Calculated properties

1. K2NaAlF6:Cr³⁺ at 7 GPa: embedded-cluster CASCI(3,5) on r²SCAN orbitals energy of the ²E state 1.961 eV, Stokes shift (4T2) 0.299 eV, optical emission energy 1.741 eV
2. Cr3+-activated Cs2NaInF6: embedded-cluster CASCI(3,5) on r²SCAN orbitals energy of the ²E state 1.960 eV, ⁴A_2g → ⁴T_2g absorption peak 1.693 eV, optical emission energy 1.319 eV